{"compound": "VPtSi", "space_group": "P63/mmc", "system": "biaxially strained by +1.5% in the (0001) plane, cell otherwise fixed", "method": "rSCAN", "average DOS within approximately ±0.2 eV of the Fermi level [states/eV per atom]": 0.541, "near-E_F spin polarization [%]": 39.03, "max. atomic spin moment m_s [μB]": 2.114}